Computed values

ZrHfO₄ in Pc, monoclinic, (Si_Hf–W_Hf) defect complex, polar orthorhombic phase, Hf and Zr in alternate (001) planes, charge +1, spin 1/2, about C1 symmetry, nucleus: O with 1 W at 2.08 Å and 2 Zr at 2.11 to 2.17 Å, 2.08 Å from the atom with the most spin by hybrid DFT (HSE06) => ¹⁷O principal hyperfine coupling constant (smallest in magnitude) 4.03 MHz, oxygen-17 hyperfine interaction tensor eigenvalue with the middle absolute value 5.18 MHz, oxygen-17 hyperfine interaction tensor eigenvalue farthest from zero -12.4 MHz, core spin-polarisation contribution to A_iso(¹⁷O) 2.99 MHz
alpha-quartz SiO₂ in P3₂21, trigonal, (Ga_Si–Sn_Si) defect complex, charge 0, spin 1/2, about C1 symmetry, nucleus: O with 1 Si at 1.59 Å and 1 Ga at 1.75 Å, 2.78 Å from the atom with the most spin by hybrid DFT (HSE06) => ¹⁷O principal hyperfine coupling constant (smallest in magnitude) 3.93 MHz, oxygen-17 hyperfine interaction tensor eigenvalue with the middle absolute value 4.03 MHz, oxygen-17 hyperfine interaction tensor eigenvalue farthest from zero -9.15 MHz, core spin-polarisation contribution to A_iso(¹⁷O) 3.38 MHz
monoclinic ZrO₂ in P2₁/c, monoclinic, Sc_Zr center, charge +1, spin 1, about C1 symmetry, nucleus: O with 3 Zr at 2.06 to 2.14 Å, 2.73 Å from the atom with the most spin by hybrid DFT (HSE06) (remark: a lower, rearranged state exists) => ¹⁷O principal hyperfine coupling constant (smallest in magnitude) 0.96 MHz, oxygen-17 hyperfine interaction tensor eigenvalue with the middle absolute value 1.18 MHz, oxygen-17 hyperfine interaction tensor eigenvalue farthest from zero -8.80 MHz, core spin-polarisation contribution to A_iso(¹⁷O) 2.69 MHz
HfSiO₄ in I4₁/amd, tetragonal, Co_Hf center, charge -3, spin 1, about C2v symmetry, nucleus: O with 1 Si at 1.60 Å, 1 Hf at 2.10 Å and 1 Co at 2.15 Å, 2.15 Å from the atom with the most spin, mean of 2 alike by hybrid DFT (HSE06) => ¹⁷O principal hyperfine coupling constant (smallest in magnitude) -14.2 MHz, oxygen-17 hyperfine interaction tensor eigenvalue with the middle absolute value -14.4 MHz, oxygen-17 hyperfine interaction tensor eigenvalue farthest from zero -18.7 MHz, core spin-polarisation contribution to A_iso(¹⁷O) 0.20 MHz
baddeleyite-type HfO₂, Os_Hf center, charge -3, spin 1/2, about C1 symmetry, nucleus: O with 1 Os at 2.08 Å and 3 Hf at 2.10 to 2.22 Å, 2.08 Å from the atom with the most spin by hybrid DFT (HSE06) (remark: this charge is never the stable one) => ¹⁷O principal hyperfine coupling constant (smallest in magnitude) 2.40 MHz, oxygen-17 hyperfine interaction tensor eigenvalue with the middle absolute value -4.27 MHz, oxygen-17 hyperfine interaction tensor eigenvalue farthest from zero 5.50 MHz, core spin-polarisation contribution to A_iso(¹⁷O) 0.45 MHz
beta-Ga₂O₃ in C2/m, monoclinic, (In_Ga–Mg_Ga) defect complex, charge +1, spin 1, on the Ga site with 6 O at a mean 2.00 Å and the Ga site with 6 O at a mean 2.00 Å, about C1 symmetry, nucleus: O with 2 Ga at 1.92 to 2.12 Å and 1 Mg at 2.15 Å, with the most spin by hybrid DFT (HSE06) => ¹⁷O principal hyperfine coupling constant (smallest in magnitude) 38.5 MHz, oxygen-17 hyperfine interaction tensor eigenvalue with the middle absolute value 39.5 MHz, oxygen-17 hyperfine interaction tensor eigenvalue farthest from zero -156 MHz, core spin-polarisation contribution to A_iso(¹⁷O) 55.4 MHz
alpha-Al₂O₃ in R3̄c, rhombohedral, Ta_Al center, charge +1, spin 1/2, about C1 symmetry, nucleus: O with 3 Al at 1.86 to 2.04 Å and 1 Ta at 2.09 Å, 2.09 Å from the atom with the most spin by hybrid DFT (HSE06) => ¹⁷O principal hyperfine coupling constant (smallest in magnitude) 0.05 MHz, oxygen-17 hyperfine interaction tensor eigenvalue with the middle absolute value 0.92 MHz, oxygen-17 hyperfine interaction tensor eigenvalue farthest from zero -14.3 MHz, core spin-polarisation contribution to A_iso(¹⁷O) 2.39 MHz
bixbyite Y₂O₃, (Oᵢ–Oᵢ) defect complex, charge -1, spin 1/2, about C1 symmetry, nucleus: O with 1 O at 2.22 Å and 4 Y at 2.26 to 2.36 Å, 2.22 Å from the atom with the most spin by hybrid DFT (HSE06) (remark: this charge is never the stable one) => ¹⁷O principal hyperfine coupling constant (smallest in magnitude) -10.9 MHz, oxygen-17 hyperfine interaction tensor eigenvalue with the middle absolute value -11.6 MHz, oxygen-17 hyperfine interaction tensor eigenvalue farthest from zero -191 MHz, core spin-polarisation contribution to A_iso(¹⁷O) 51.5 MHz
α-quartz GeO₂, (Y_Ge–V_O) defect complex, charge 0, spin 1/2, about C1 symmetry, nucleus: O with 2 Ge at 1.72 to 1.76 Å, 5.28 Å from the atom with the most spin by hybrid DFT (HSE06) (remark: this charge is never the stable one) => ¹⁷O principal hyperfine coupling constant (smallest in magnitude) -1.58 MHz, oxygen-17 hyperfine interaction tensor eigenvalue with the middle absolute value -1.66 MHz, oxygen-17 hyperfine interaction tensor eigenvalue farthest from zero -4.43 MHz, core spin-polarisation contribution to A_iso(¹⁷O) 0.69 MHz
MgO, (F_O–Ti_Mg) defect complex, charge 0, spin 3/2, about Cs symmetry, nucleus: O with 5 Mg at 2.00 to 2.11 Å and 1 Ti at 2.22 Å, 2.22 Å from the atom with the most spin, mean of 2 alike by hybrid DFT (HSE06) => ¹⁷O principal hyperfine coupling constant (smallest in magnitude) -3.70 MHz, oxygen-17 hyperfine interaction tensor eigenvalue with the middle absolute value -7.62 MHz, oxygen-17 hyperfine interaction tensor eigenvalue farthest from zero -9.44 MHz, core spin-polarisation contribution to A_iso(¹⁷O) 1.50 MHz
rutile SnO₂ in P4₂/mnm, tetragonal, (In_Sn–In_Sn) defect complex, charge 0, spin 1, about Cs symmetry, nucleus: O with 1 Sn at 2.13 Å and 2 In at 2.23 to 2.25 Å, with the most spin by hybrid DFT (HSE06) => ¹⁷O principal hyperfine coupling constant (smallest in magnitude) 41.4 MHz, oxygen-17 hyperfine interaction tensor eigenvalue with the middle absolute value 42.3 MHz, oxygen-17 hyperfine interaction tensor eigenvalue farthest from zero -158 MHz, core spin-polarisation contribution to A_iso(¹⁷O) 57.2 MHz
zircon-type ZrSiO₄, (Hᵢ–Hᵢ) defect complex, charge +1, spin 1/2, about C1 symmetry, nucleus: O with 1 H at 0.99 Å, 1 Si at 1.69 Å and 2 Zr at 2.30 to 2.59 Å, 2.3 Å from the atom with the most spin by hybrid DFT (HSE06) (remark: this charge is never the stable one) => ¹⁷O principal hyperfine coupling constant (smallest in magnitude) 4.25 MHz, oxygen-17 hyperfine interaction tensor eigenvalue with the middle absolute value 7.26 MHz, oxygen-17 hyperfine interaction tensor eigenvalue farthest from zero 7.62 MHz, core spin-polarisation contribution to A_iso(¹⁷O) -0.01 MHz